DFT results

formula & symmetry & case & method & remark & result \\
\hline
CLa5Se4 & I4, #79 & - & r²SCAN+SOC & - & average DOS within approximately ±0.4 eV of the Fermi level 0.462 states/eV per atom \\
Ag3As2Cs3 & R-3m, #166 & - & PET-OMat-S+D3(BJ) (machine-learned potential) & - & bulk modulus B0 19 GPa \\
Mg5Zn & P4/mmm, #123 & - & PBEsol & - & V/N 20.9 Å^3/atom \\
MoN2Nb & Pmma, #51 & - & HISS & - & average DOS within approximately ±0.4 eV of the Fermi level 0.339 states/eV per atom \\
(11-20)-oriented BaGa4Pd2Rh surface & R-3m, #166 & 10.6-Å-thick slab & HSE06 & doubtful: it includes the strain energy of another functional's geometry & surface energy σ 0.91 J m⁻² \\
CaGa2O4 & Fd-3m & Cd substituting for Ca, 1 in 4 & PET-OMat-S (machine-learned potential) & - & substitutional energy 3.54 eV \\
(0 1 0)-oriented Au3In2Sb surface & Cmcm, #63 & 7.4-Å-thick slab & r²SCAN & - & mean nearest-neighbour (NN) spacing 2.762 Å; vertical distance between the film's topmost and bottommost nuclei 6.405 Å; min. internuclear distance 2.731 Å \\
CoPd5As & P4/mmm & - & PBEsol & - & a 3.892 Å; c 6.849 Å \\
(1 1 0)-oriented AlBi2Ga surface & I-42d, #122 & 9.0-Å-thick slab & MS-B86bl & doubtful: it includes the strain energy of another functional's geometry & surface energy σ 0.36 J m⁻² \\
InGa5Sb6 & R3 & neutral Sb interstitial, 24-atom cell, from the pure elements & mBEEF & doubtful: it includes the strain energy of another functional's geometry & formation energy E_f 3.02 eV \\
Co3Fe4Ni & Pmmm, #47 & neutral missing Co atom (VCo) (8-fold site), periodic cell with 32 atoms & r²SCAN & - & average DOS within approximately ±0.4 eV of the Fermi level 0.678 states/eV per atom; spin polarization ratio near the Fermi energy -58.97 %; total spin moment per cell 71.76 μB; highest spin moment of any atom 3.165 μB \\
In3La3Pt2Rh & P31m, #157 & Al dopant on an In site (AlIn), 1/9 substitution & PBEsol & - & average DOS within approximately ±0.4 eV of the Fermi level 0.661 states/eV per atom \\